Calculated properties

At the HSE06 on r2SCAN geometries level, an O atom (bonded to 4 In at 2.02 to 2.25 Å) in amorphous In-Zn oxide (In:Zn = 2:1) (defect-free, quenched sample 8) (remark: such values missed their lab check; a learned potential made the glass) shows a quadrupole coupling C_Q of ¹⁷O of -1.27 MHz. At the r2SCAN level, Ti replacing Ru at the Σ7 (321) symmetric tilt boundary about [1̄11] in CsCl-type RuAl (solute on the Ru site 2.2 Å away from the interface plane, boundary area of 1.00 nm² per solute atom) (remark: not checked against measurements) shows a segregation energy from a substitutional site in bulk RuAl (negative if bound) of -0.39 eV. According to HSE06, tellurium substituting for oxygen (Te(O)) in c-indium oxide (net spin moment: 0 μB for charge +4, 1 μB for charge +3) (remark: it has rearranged away from the named sites; one charge is never the lowest (negative U); the host also self-traps holes; such barriers missed their lab check, and real ones can be far lower) has a classical capture barrier from the configuration-coordinate curves (hole capture at charge +3) of 0.18 eV. According to r2SCAN, a Ga atom (bonded to 5 O; 3.55 Å from the defect) at an O vacancy holding one H (charge +1; as H on metal; the missing O was bonded to 1 In and 2 Ga; nearest metals Ga at 1.7 Å, In at 2.2 Å, Ga at 2.4 Å, In at 3.2 Å and Ga at 3.6 Å) in amorphous In-Ga-O with In:Ga = 1:2 (remark: such values missed their lab check; a learned potential made the glass; the sign means little, as η is near 1) has a quadrupole coupling C_Q of ⁷¹Ga of -13.6 MHz and a field-gradient asymmetry η of 0.96. According to rev-vdW-DF2, an ordered monolayer of the amine C12H27N (R-NH2 → RNH2*, R = dodecyl) on bare (110)-oriented RuO₂ surface (remark: not checked against measurements; r2SCAN+rVV10's magnetism here may be an artefact; a small difference, which magnifies errors; at one density or more, not every molecule is bonded to the surface; at one density or more, without spin, though the layer may be magnetic) has a reaction energy per added molecule (on going from 3.40 to 5.10 per nm², negative if favourable) of -1.2 eV. According to HISS, carbon in an interstitial position (Cᵢ) in baddeleyite (zirconia) (N↑ − N↓ equivalent to 1 μB at q = -3 and 0 μB at q = -4, higher-lying local minimum at q = -4) (remark: one charge is never the lowest (negative U); the same atoms are lower as another defect; this method missed its lab check) has a transition level above valence band (-3/-4) of 5.00 eV and a transition level below conduction band (-3/-4) of 1.13 eV. At the LDA on PBEsol geometries level, sulfur atoms randomly occupying aluminum lattice sites in nickel monoaluminide (NiAl) (Pm3̄m, no. 221) (defect-to-lattice-site ratio 2.8:100, corresponding to 6% of the aluminum positions) shows a density of states at the Fermi level of 0.39 states/(eV atom). According to r2SCAN on HSE06 geometries, manganese substituting for silicon (Mn(Si)) in sinoite (disilicon dinitride oxide) (charge 0, spin 3/2, about C1 symmetry, nucleus: Si with 1 O at 1.62 Å and 3 N at 1.72 to 1.73 Å, 2.97 Å from the atom with the most spin) (remark: the isotropic part lacks core polarization) has an isotropic ²⁹Si hyperfine coupling a of -8.24 MHz and an axial ²⁹Si hyperfine coupling b (A∥ = a + 2b) of -0.87 MHz. At the r2SCAN ΔSCF on r2SCAN+rVV10 geometries level, a Cu atom (in CHCuO2; bonded to 2 O and C, and to 2 O of the surface) of the adsorbed product of the step O-Cu(hfac)* + HCOOH → O-Cu(O2CH)* + Hhfac (earlier: Cu(hfac)2 binds at O-H and loses hfac as Hhfac) on hydroxylated α-cristobalite SiO₂(101) (single silanols, 4.9 OH/nm²) (coverage = 0.61/nm2) (remark: not checked against measurements; the product may have lower forms; less sure, as electrons probably drifted into a level that the hole pulls down; about the mean of a spin-split line; less sure for a transition metal in a compound) shows a core-level Cu 2p3/2 binding-energy shift (relative to Cu bonded to 2 O and 2 C in gaseous Cu(hfac)(vtms)) of 0.39 eV and a final-state (screening) part of the Cu 2p3/2 shift (relative to Cu bonded to 2 O and 2 C in gaseous Cu(hfac)(vtms)) of -1.17 eV. According to HISS, O interstitial (O_i) near the interface, o-Hf₀.₅Zr₀.₅O₂(100) on a-Al₂O₃ (4.4 Å into the amorphous Al2O3 from interface 1, bonded to 3 Al at charge 0, bonded to 3 Al at charge -2, Fermi level at the VBM of orthorhombic Hf0.5Zr0.5O2, against O2 molecules) (remark: one site in one model; a charge may be bound only by the small cell; its depth differs with its charge; not checked against measurements) has a formation energy (charge -1) of 4.34 eV. At the DLPNO-CCSD(T)/CBS//B3LYP-D4 plus ωB97M-V/SMD solvation level, the aqueous-phase reaction of OH⁻ with SiH₂(SiH₃)-SiH₃ (Si cluster model) that breaks the Si-Si bond (explicit solvation by 4 further H2O, 1 mol dm⁻³ etchant, by an associative mechanism) (remark: this method missed its lab check) shows a Gibbs energy of the product complex relative to the separated reactants (25 °C) of -69.1 kJ/mol. At the r2SCAN+rVV10 level, the ligand transfer F* + AlCl2(CH3) → Cl* + AlFCl(CH3), which hands Cl to a top Al atom (originally bonded to 3 O and 3 F) on fluorinated α-Al₂O₃(0001) with 15.3×10¹⁴ F/cm² (periodic surface cell, 1.37 nm² in area) (remark: a surface atom is also pulled from its site; the product has a lower form) shows a length of the new Cl-Al bond in the product of 2.05 Å. At the rev-vdW-DF2 level, Hf(HCl)(NH₂)Cl on the Hf/N-terminated (100) surface of HfN (remark: some starts fell apart, so it may be short-lived) shows a shortest bond from adsorbate Hf to surface N of 2.09 Å, a shortest bond from adsorbate Hf to surface Hf of 3.11 Å, a shortest bond from adsorbate Cl to surface Hf of 2.69 Å, a shortest bond from adsorbate N to surface Hf of 2.29 Å, a longest Hf-Cl bond length within the adsorbate of 2.87 Å and a Cl-H bond length within the adsorbate of 1.31 Å. According to DD-PBE0 on HSE06 geometries, cobalt substituting for hafnium (Co(Hf)) in HZO (HfZrO₄) (Pc, no. 7) (polar orthorhombic phase, Hf and Zr in alternate (001) planes, charge -2, spin 3/2, about C1 symmetry, nucleus: O with 2 Zr at 2.11 to 2.21 Å, 1 Co at 2.14 Å and 1 Hf at 2.19 Å, 2.14 Å from the atom with the most spin) has an isotropic ¹⁷O hyperfine coupling a of -10.8 MHz, an axial ¹⁷O hyperfine coupling b (A∥ = a + 2b) of -2.29 MHz, a quadrupole coupling eQVzz/h of ¹⁷O of -0.82 MHz and a net spin on the atom (in its Voronoi cell) of 0.032 electrons. According to r2SCAN, ruthenium monosilicide (RuSi) (Pm3̄m, no. 221) has a formation energy of -0.65 eV/atom. In the lab, RuSi (phase not stated) shows a formation enthalpy of -15.9 kcal/mol, or -0.345 eV/atom (298 K). According to r2SCAN+rVV10, the removal of one surface atom as RhI3(g) on initially bare Rh(111), after adsorbing 5.4 I per nm² (0.75 nm² cell) (remark: not checked against measurements; an upper bound; r2SCAN+rVV10's magnetism here may be an artefact) has a removal energy (at the easiest site found, with any ligands taken from the surface) of 9.64 eV. At the rev-vdW-DF2 level, the reaction cyclo[C(CH3)CH2CH2CH2CH2]* → cyclo[C(CH3)CH2CH2CH2CH]* + H* on Ir(100) shows a C-H distance in the transition state (breaking bond) of 1.46 Å, a magnitude of the transition state's imaginary frequency (rigid slab) of 794 cm-1, a net Bader charge on the adsorbate in the transition state of 0.02 e and a zero-point correction to the forward barrier of -0.09 eV. According to r2SCAN, SiGe (F-43m) with Be on 6.25% of the Si sites (1.5×10²¹ cm⁻³) (ordered alloy, periodic array of neutral dopants, at the undoped r2SCAN lattice) (remark: not checked against measurements) has a change from spin-orbit coupling in the Fermi level's depth in the band (undoped host with as many holes in rigid bands) of 0.057 eV. According to RPBE at r2SCAN's lattice, Ge on C's site next to interstitial H in C (Fd-3m) (charge +1, C1 symmetry, local vibrational mode: the highest of 2, an asymmetric C-H-C stretch) (remark: rough, as the stretch pulls hard on its neighbours) has a harmonic wavenumber (96-site cell, one k-point) of 2998 cm-1. According to TASK on r2SCAN+rVV10 geometries, an MFM capacitor at V = 0 (film: Pca21 Hf₀.₅Zr₀.₅O₂ (111), both electrodes: Ru (0001)) (6 cation planes thick, ordered alloy, hcp Ru strained to fit the film, abrupt single-domain model, polarization counted from cubic fluorite, with Sr in place of all the outermost cations and 1 O removed for each outermost cation at its top interface, polarized toward the top interface) (remark: not checked against measurements; rough, as the potential in the film isn't linear) has an out-of-plane electric field in the film (negative if it opposes the polarization) of 7.2 MV/cm. According to HISS, interstitial O near the interface of ZrO2/SiO2 on Si(001) (0.9 Å into the amorphous SiO2 from interface 1, the upper (001) face of Si against SiO2, bonded to 2 Si at charge +1, bonded to 2 Si at charge -2, Fermi level at the VBM of Si, against O2 molecules) (remark: one site in one model; the defect moves or rebonds away from this site; not converged with the cell's size; its depth differs with its charge; not checked against measurements) has a formation energy (charge -2) of -1.58 eV. According to r2SCAN+rVV10, polar orthorhombic (Pca21) ZrO2 with Lu on 6.25% of the cation sites and compensating vacancies on 1.56% of the O sites ((001) film at +2% biaxial strain, one quasi-random Zr30Lu2O63 cell, uniform polarization reversal with the polar and spacer layers swapping roles) (remark: not checked against measurements) has an energy of the reversed state relative to the start, with the dopants left in place of 7.3 meV per formula unit and a spontaneous polarization (half the charge switched along c) of 41.4 μC/cm². At the r2SCAN+rVV10 level, single Cr atom on freestanding 1H-phase WS₂ monolayer with both S atoms removed from each of two neighbouring columns (remark: this method missed its lab check) shows an energy relative to the free atom (at the transition state for passing through) of -0.49 eV and an energy relative to an adatom on the pristine sheet (at the transition state for passing through) of 0.55 eV. At the HSE06 ΔSCF on HSE06+D3(BJ) geometries level, a Mo atom (bonded to 5 S at 2.36 to 2.38 Å; 2.4 Å from the defect's centre; 3.0 Å into the monolayer MoS2 from the other interface) at an S vacancy (charge 0; 1.6 Å into the monolayer MoS2 from the interface) in a stack of a-Al₂O₃-coated MoS₂ monolayer (remark: atoms' shifts narrowly missed their lab check; one small model of the interface) shows a core-level Mo 3d binding-energy shift (relative to the same atom without the defect) of -0.08 eV. According to DD-PBE0 on HSE06 geometries, a pair made of a silicon-on-carbon antisite and fluorine in an interstitial position (Si(C)–Fᵢ) in 4H-silicon carbide (4H polytype, charge 0, spin 1/2, on the hexagonal site of C, about Cs symmetry, nucleus: Si with 1 F at 1.90 Å and 4 Si at 2.18 to 2.24 Å, part of the defect and with the most spin) (remark: this charge is never the stable one; the isotropic part lacks core polarization) has an isotropic ²⁹Si hyperfine coupling a of -24.5 MHz and an axial ²⁹Si hyperfine coupling b (A∥ = a + 2b) of -32.7 MHz. At the r2SCAN level, an In atom (bonded to 5 O; 3.78 Å from the defect) at interstitial H (charge -1; as H on metal; nearest metals Ga at 1.6 Å, In at 2.0 Å, In at 3.1 Å, In at 3.3 Å and In at 3.4 Å) in amorphous indium gallium zinc oxide with an atomic ratio of In:Ga:Zn = 4:1:1 (remark: such values missed their lab check, which had only other elements; a learned potential made the glass; usually not the lowest form at this charge; includes a lasting rearrangement of the glass) shows a quadrupole coupling C_Q of ¹¹⁵In of -173 MHz and a field-gradient asymmetry η of 0.75. At the r2SCAN+rVV10 level, scandium and phosphorus co-doped tetragonal-phase Hf₀.₅Zr₀.₅O₂ (P42/nmc), at 9.38% and 9.38% of cation sites, respectively (relaxed lattice parameters and positions (zero stress), one Hf₁₃Zr₁₃Sc₃P₃O₆₄ SQS, no configurational averaging) (remark: the tetragonal cell is distorted, and is tetragonal only on average) shows an effective coordination number of P of 4.0, a mean bond length of P of 1.561 Å, an effective coordination number of O of 2.8 and a mean bond length of O of 2.012 Å. At the ωB97M-V/SMD//B3LYP-D4 level, the aqueous cleavage of the Si-N bond of Si(OH)F2-NHSiH3 (a cluster model of silicon nitride) by H2F3⁻ (3 further explicit waters, etchant at 1 mol/L, associative path) (remark: this method missed its lab check; no saddle was found, so a constrained structure stands in for it) shows an electronic energy of the third transition state relative to the separated reactants (Si-N breaks) of -64.0 kJ/mol. At the r2SCAN level, an O atom (bonded to 2 In and 1 Ga; 2.72 Å from the defect) at an O vacancy (charge 0; the missing O was bonded to 3 Ga; nearest metals Ga at 1.5 Å, Ga at 1.6 Å, Ga at 2.4 Å, In at 3.4 Å and Ga at 3.4 Å) in amorphous In-Ga-O with In:Ga = 1:1 (remark: not checked against measurements; a learned potential made the glass; with the core hole its sign may differ) shows an initial-state O 1s binding-energy shift (relative to its element's mean in the defect-free film) of 0.00 eV and an initial-state O 1s binding-energy shift (relative to the same atom without the defect) of 0.07 eV. According to ωB97X-D3(BJ), the transition state of the gas-phase addition MoO2(acac)2 + HI → MoO(acac)2(OH)I (singlet path; acac: acetylacetonate) has a H-I distance (breaking bond) of 2.29 Å, a H-I Mayer bond order (breaking bond) of 0.20, a Mo-I distance (forming bond) of 3.44 Å, a Mo-I Mayer bond order (forming bond) of 0.46, a H-O distance (forming bond) of 1.01 Å and a H-O Mayer bond order (forming bond) of 0.78. At the r2SCAN level, a pair made of carbon substituting for silicon and germanium substituting for silicon (C(Si)–Ge(Si)) in beta-silicon nitride (P6₃/m, no. 176) (global-minimum configuration found for each charge state) (remark: its two charges lie on unlike sites or axes; not checked against measurements) shows a transition level above valence band (0/-1) of 3.35 eV, a pressure coefficient of the transition level's height above the valence band (0/-1) of 45 meV/GPa and a pressure coefficient of the transition level's depth below the conduction band (0/-1) of -31 meV/GPa. At the RPBE on r2SCAN geometries level, tantalum hopping between interstitial positions in dinickel silicide (Ni₂Si) (Pnma, no. 62) (c > a > b) (remark: not checked against measurements; the whole cell distorts, so it may depend on the cell's size) shows a migration barrier (along [010]) of 1.68 eV, a migration barrier (in all three dimensions) of 2.22 eV and a solution energy at the highest saddle (against bulk Ta) of 4.99 eV.